Calculated properties

According to r²SCAN on HSE06 geometries, a zinc dopant on a titanium site in rutile TiO$_2$ (charge -1, spin 1/2, about Cs symmetry, nucleus: Zn with 6 O at 2.05 to 2.11 Å, part of the defect, 2.11 Å from the atom with the most spin) (remark: this charge is never the stable one) has a ⁶⁷Zn electric quadrupole coupling e²qQ/h of 5.23 MHz and a Voronoi spin population of the atom of 0.001 electrons. According to r²SCAN on HSE06 geometries, Pt on Zn's site in wurtzite ZnO (P63mc) (charge -1, spin 1/2, about Cs symmetry, nucleus: Zn with 4 O at 1.98 to 1.99 Å, 2.85 Å from the atom with the most spin, mean of 2 alike) (remark: the sign means little, as η is near 1) has a ⁶⁷Zn electric quadrupole coupling e²qQ/h of 6.24 MHz. At the HSE level, Y on Al's site next to Zn on Al's site in α-Al2O3 (R-3c) (charge +2, spin 3/2, about C1 symmetry, nucleus: Zn with 4 O at 1.88 to 2.05 Å, part of the defect, 2.49 Å from the atom with the most spin) (remark: the ground state is unsure) shows a ⁶⁷Zn electric quadrupole coupling e²qQ/h of 34.5 MHz, a η$_Q$ of 0.17, a Voronoi spin population of the atom of 0.020 electrons, a l = 0 projected spin population in the atom's PAW sphere of -0.007 electrons, a p-projected spin magnetization within the atom's PAW sphere of -0.010 electrons and a d-projected spin magnetization within the atom's PAW sphere of 0.036 electrons. At the PBEsol on HSE06 geometries level, a zinc–zinc defect pair (Zn$_{\mathrm{Al}}$–Zn$_{\mathrm{Al}}$) in wurtzite AlN (P6$_3$mc) (charge +1, spin 3/2, about Cs symmetry, nucleus: Zn with 4 N at 1.93 to 2.17 Å, part of the defect, 2.17 Å from the atom with the most spin, mean of 2 alike) shows a ⁶⁷Zn electric quadrupole coupling e²qQ/h of 33.2 MHz and a Voronoi spin population of the atom of 0.118 electrons. At the HSE level, a tin–zinc defect pair (Sn$_{\mathrm{Ga}}$–Zn$_{\mathrm{Ga}}$) in monoclinic InGaZnO$_4$ (P2/m) (Ga and Zn ordered in rows, charge +1, spin 1/2, about C1 symmetry, nucleus: Zn with 4 O at 1.93 to 1.97 Å, 2.54 Å from the atom with the most spin) shows a ⁶⁷Zn electric quadrupole coupling e²qQ/h of -5.46 MHz, a η$_Q$ of 0.51, a Voronoi spin population of the atom of 0.010 electrons, a l = 0 projected spin population in the atom's PAW sphere of -0.004 electrons, a p-projected spin magnetization within the atom's PAW sphere of -0.005 electrons and a d-projected spin magnetization within the atom's PAW sphere of 0.020 electrons. According to PBEsol on HSE06 geometries, a fluorine–zinc defect pair (F$_{\mathrm{N}}$–Zn$_{\mathrm{Ga}}$) in wurtzite GaN (charge 0, spin 1/2, about C1 symmetry, nucleus: Zn with 3 N at 1.96 to 1.98 Å and 1 F at 2.20 Å, part of the defect, 3.43 Å from the atom with the most spin) (remark: this charge is never the stable one) has a ⁶⁷Zn electric quadrupole coupling e²qQ/h of 53.2 MHz and a Voronoi spin population of the atom of 0.025 electrons.